DFT results

With PBEsol, we obtain for a neutral missing Si atom in MoNi<sub>2</sub>Si<sub>2</sub> (space group P4/mbm, no. 127) (30-atom supercell, referenced to the pure elements) a defect formation energy of 2.54 eV. With mBEEF, we obtain for neutral interstitial O in ScRuGa<sub>5</sub> (space group P4/mmm, no. 123) (28-atom supercell, referenced to the pure elements) (remark: doubtful: it includes the strain energy of another functional's geometry) a defect formation energy of -2.22 eV. Calculations on a neutral Te-on-Br antisite in Sr2TeBr2 (space group R-3m) (35-atom cell, from the pure elements) with rVV10 yield a defect formation energy of 3.12 eV. With HSE06, we obtain for a neutral missing O atom (site 3 of 4) in Ag<sub>3</sub>AsO<sub>4</sub> (silver arsenate) (space group P-1, no. 2) (32-atom supercell, referenced to the pure elements) (remark: doubtful: it includes the strain energy of another functional's geometry) a defect formation energy of 1.63 eV. With r2SCAN, we obtain for neutral Ge on the Tl site in Tl<sub>2</sub>Cu<sub>2</sub>GeTe<sub>4</sub> (space group Fmm2, no. 42) (36-atom supercell, referenced to the pure elements) a defect formation energy of 1.57 eV. Calculations on a neutral missing N atom (site 1 of 3) in In<sub>4</sub>N<sub>3</sub>P (space group Pm, no. 6) (32-atom supercell, referenced to the pure elements) with r2SCAN yield a defect formation energy of 1.13 eV. Calculations on a neutral Sb-on-P antisite in Al5PSb4 (space group Imm2) (70-atom cell, from the pure elements) with r2SCAN yield a defect formation energy of 0.69 eV. With HSE06, we obtain for a neutral missing Te atom (next to 2 Hg and 2 Zn) in Hg<sub>3</sub>Zn<sub>3</sub>Se<sub>4</sub>Te<sub>2</sub> (space group Cm, no. 8) (36-atom supercell, referenced to the pure elements) a defect formation energy of 1.60 eV. With PBEsol, we obtain for a neutral O vacancy (next to 2 Mg and 4 Zn) in Mg3Cd3Zn2O8 (space group Amm2) (32-atom cell, from the pure elements) a defect formation energy of 4.62 eV. Calculations on a neutral missing Ni atom (site 5 of 5) in MnPt<sub>3</sub>Ni<sub>8</sub> (space group P2/m, no. 10) (24-atom supercell, referenced to the pure elements) with PBEsol yield a defect formation energy of 1.65 eV. Calculations on a neutral O vacancy in Sr2Sb2O2S3 (space group C2/m) (27-atom cell, from the pure elements) with HSE06 yield a defect formation energy of 3.69 eV. With WC, we obtain for a neutral missing Rb atom (next to 2 Br, 3 Cl and 1 H) in Rb<sub>4</sub>HCl<sub>2</sub>Br (space group P2/m, no. 10) (32-atom supercell, referenced to the pure elements) (remark: doubtful: it includes the strain energy of another functional's geometry) a defect formation energy of 3.60 eV. With PBEsol, we obtain for a neutral missing Ca atom in CaZrF<sub>6</sub> (calcium hexafluorozirconate) (space group Cmme, no. 67) (32-atom supercell, referenced to the pure elements) a defect formation energy of 14.04 eV. With PBEsol, we obtain for neutral Ta on the Hf site in Hf<sub>2</sub>Ta<sub>2</sub>C<sub>3</sub> (space group P-1, no. 2) (35-atom supercell, referenced to the pure elements) (remark: doubtful: it relaxed to a cell whose proportions differ from the given one's by over 8%) a defect formation energy of 0.55 eV. With HSE06, we obtain for a neutral missing Ga atom (next to 4 Al, 6 Ga and 2 Y) in YGa<sub>4</sub>Al (space group Pmma, no. 51) (48-atom supercell, referenced to the pure elements) (remark: doubtful: it includes the strain energy of another functional's geometry) a defect formation energy of 0.33 eV. With HSE06, we obtain for a neutral Au vacancy (8-fold site) in Au8Ga2Sb (space group P-1) (33-atom cell, from the pure elements) (remark: doubtful: it includes the strain energy of another functional's geometry) a defect formation energy of 0.00 eV. Calculations on a neutral V-on-Ti antisite in TiV2N (space group P4/nmm) (32-atom cell, from the pure elements) with HSE06 (remark: doubtful: it includes the strain energy of another functional's geometry) yield a defect formation energy of 1.20 eV. With SCAN+rVV10, we obtain for neutral Ca on the Pd site (site 2 of 4) in Ca<sub>2</sub>MnPd<sub>9</sub> (space group P4/mmm, no. 123) (24-atom supercell, referenced to the pure elements) (remark: doubtful: it includes the strain energy of another functional's geometry) a defect formation energy of -0.50 eV. With PBEsol, we obtain for a neutral missing Cr atom (next to 8 Al and 6 Cr) in CrAl (space group Pnma, no. 62) (Al-rich limit, 32-atom supercell) (remark: doubtful) a defect formation energy of 0.86 eV. With r²SCAN+D3(BJ), we obtain for neutral interstitial B in Y<sub>2</sub>Rh<sub>3</sub>Si (space group R-3m, no. 166) (24-atom supercell, referenced to the pure elements) a defect formation energy of 1.35 eV. With r²SCAN+SOC, we obtain for neutral interstitial C in Zr<sub>2</sub>N (space group P-3m1, no. 164) (N-rich limit, 27-atom supercell) (remark: doubtful: it includes the strain energy of another functional's geometry) a defect formation energy of -2.16 eV. Calculations on a neutral Mg interstitial in Mg3CuAl3Ge2 (space group P31m) (27-atom cell, from the pure elements) with LDA (remark: doubtful: it includes the strain energy of another functional's geometry) yield a defect formation energy of 2.19 eV. With PBEsol, we obtain for neutral Co on the Ni site (site 1 of 2) in Co<sub>5</sub>Ni<sub>2</sub>Ga (space group Amm2, no. 38) (32-atom supercell, referenced to the pure elements) a defect formation energy of 0.17 eV. Calculations on a neutral missing Mg atom (site 2 of 2) in Mg<sub>3</sub>MnO<sub>4</sub> (space group Cmmm, no. 65) (32-atom supercell, referenced to the pure elements) with PBEsol yield a defect formation energy of 3.12 eV. With SevenNet-0 (machine-learned potential), we obtain for a neutral missing Ag atom in Ni<sub>4</sub>AgIn (space group F-43m, no. 216) (24-atom supercell, referenced to the pure elements) (remark: not the ground state) a defect formation energy of 0.80 eV. Calculations on a neutral missing Se atom (site 1 of 2) in CdSn<sub>5</sub>Se<sub>6</sub> (space group C2/m, no. 12) (36-atom supercell, referenced to the pure elements) with r²SCAN+rVV10 yield a defect formation energy of 1.84 eV. Calculations on neutral Zr on the Te site in Zr<sub>6</sub>AlTe<sub>2</sub> (space group P31m, no. 157) (27-atom supercell, referenced to the pure elements) with r2SCAN yield a defect formation energy of 3.47 eV. Calculations on a neutral missing Al atom (site 4 of 4) in Sc<sub>3</sub>HfAl<sub>8</sub> (space group Cm, no. 8) (36-atom supercell, referenced to the pure elements) with HSE06 (remark: doubtful: it includes the strain energy of another functional's geometry) yield a defect formation energy of 2.19 eV. With vdW-DF2, we obtain for a neutral Zn-on-Sn antisite (4-fold site) in CaZn2Sn2 (space group P4/nmm) (30-atom cell, from the pure elements) (remark: doubtful: it includes the strain energy of another functional's geometry) a defect formation energy of -1.06 eV. Calculations on a neutral missing Ag atom (next to 8 Ag and 4 Al) in Ag<sub>3</sub>Al (space group C2/c, no. 15) (Ag-rich limit, 32-atom supercell) with r2SCAN yield a defect formation energy of 0.79 eV. Calculations on a neutral missing Ge atom in Mn<sub>4</sub>GaGe<sub>3</sub> (space group R3, no. 146) (32-atom supercell, referenced to the pure elements) with LDA (remark: doubtful: it includes the strain energy of another functional's geometry) yield a defect formation energy of 2.66 eV. Calculations on a neutral Cu vacancy (site 2 of 3) in NiCu5Al6 (space group Cmmm) (36-atom cell, from the pure elements) with N12 yield a defect formation energy of 0.31 eV.